the gas-phase dissociative ionization e⁻ + GeCl3(NHMe) → GeCl3⁺ + NHMe + 2 e⁻ by CCSD(T)//ωB97X-D3(BJ) (remark: not checked against measurements) -> thermochemical threshold at 0 K 11.89 eV